Computed values

formula, system, method, remark, result
Al(N(CH3)2)2* + TiCl4* → Al(N(CH3)2)2Cl* + TiCl3* on the Al-terminated Al3Ti(110) surface, -, rev-vdW-DF2, this method puts whole depositions too far uphill, "reaction energy relative to isolated adsorbed species, without coadsorbate interactions 0.08 eV"
otherwise H-covered Si(001)-2×1 with rebonded SB steps, "reaction GaCl3(g) → GaCl2* + Cl* (dissociative adsorption) at two neighbouring rebonded atoms at a step's foot (bare Si and bare Si), 4.73 nm² cell", HSE06-D3(BJ)//r2SCAN+rVV10, not checked against measurements, "reaction energy with the separated reactants as the zero of energy, to the product -3.25 eV"
BCl3(ads) → BCl2(ads) + Cl(ads) on the W(110) surface, -, rev-vdW-DF2, not checked against measurements, "reaction energy relative to isolated adsorbed species, without coadsorbate interactions -0.91 eV"
dissociation of adsorbed AlCl3I into adsorbed AlCl2I and an adsorbed Cl atom on Al-terminated γ-TiAl(110), -, r2SCAN+rVV10//rev-vdW-DF2, this method puts whole depositions too far uphill; the slab's lower magnetic state isn't used, "reaction energy relative to isolated adsorbed species, without coadsorbate interactions -0.54 eV"
Cl-terminated Ge(111) with one Cl per top-layer Ge atom, "etch step (*Ge)GeCl3 → *GeCl + GeCl2(g) (GeCl2 leaving; once the site has reacted with 2 HCl), surface unit cell of 1.25 nm²", HSE06-D3(BJ)//r2SCAN+rVV10 with a ωB97M-V cluster correction, r2SCAN+rVV10 missed its lab check on desorption; includes the strain of a crowded layer, energy of reaction with the products at infinite separation -0.14 eV; E_des(product) 0.42 eV
"SiHCH2CHCH2_ad → SiCH2CHCH2_ad + H_ad on δ-Ni2Si (100) (Ni-terminated, axes b < a < c)", -, r2SCAN+rVV10//rev-vdW-DF2, not checked against measurements, "reaction energy relative to isolated adsorbed species, without coadsorbate interactions -0.15 eV"
amorphous SiO2 with 4.1 OH/nm², "reaction O-H* + Hf(NMe2)4 → O-Hf(NMe2)3* + HNMe2 (Hf(NMe2)4 = tetrakis(dimethylamido)hafnium) at a full inhibitor layer of dichlorodimethylsilane (bound by SiMe2Cl2 + H* → SiC2H6Cl* + HCl; 2.8 per nm²), 1.45 nm² surface unit cell", ωB97M-V//r2SCAN+rVV10, not checked against measurements; one patch of a glass that a learned potential made; the slab has a lower form, "energy of the adsorbed products relative to the separated reactants -1.70 eV; ΔE, separated reactants → separated products -1.11 eV"
"amorphous MoO3 surface bearing 4.1 OH groups per square nanometer, a model of the native oxide on Mo metal", "reaction O-H* + HfCl4 → O-HfCl3* + HCl at a full inhibitor layer of (dimethylamino)trimethylsilane (bound by SiMe3(NMe2) + H* → SiC3H9* + C2H7N; 2.7 per nm²), 1.46 nm² surface unit cell", optB88-vdW//r2SCAN+rVV10, "not checked against measurements; a surface atom is drawn up, over an unknown barrier; one patch of a glass that a learned potential made", "ΔE, separated reactants → separated products 0.17 eV"